First-principles data

When Rb2InGaAs2O in Cm, monoclinic (under 4 GPa pressure) is calculated with r2SCAN-L, the m_e* is 0.31 m_0.

When Ti8Fe3Ag in P4/mmm, tetragonal is calculated with PET-OMat-S (machine-learned potential), the second-order elastic constant C44 is 56.49 GPa, the Poisson's ratio ν_H in the Hill approximation is 0.302, the polycrystalline P-wave velocity is 5.930 km/s, the polycrystalline shear wave velocity is 3.157 km/s and the Debye temperature from elastic constants is 426.1 K.

We ran rev-vdW-DF2 on HfW2O8 in P-3m1, trigonal and found that its m_e* is 0.83 m_0.

When PdPt5 in C2/m (at 2.5 GPa) is calculated with r2SCAN, the maximum distance from Pt to its first-shell neighbors is 2.803 Å and the ΔV/V_0 is -0.944 %.

When Li9BiSb2 in Immm, orthorhombic (-0.75% (001) biaxial strain) is calculated with LDA, the direction-averaged hole mass m_h (harmonic mean) is 0.255 m_0.

When rhombohedral perovskite LaGaO3 (shear strain of +3.6% between the [0001] and [1-100] directions) is calculated with HSE06+BSE, the refractive index at λ = 589 nm from the Bethe–Salpeter equation is 2.180.

When VPbO2 in R-3m, rhombohedral (spin-parallel state) is calculated with LDA, the magnetic moment is 0.43 Bohr magnetons per atom.

When AgAuCl4 in C2/m, monoclinic (ε_[001] = +1.5%, uniaxial) is calculated with MS1, the calculated electronic band gap is 0.97 eV.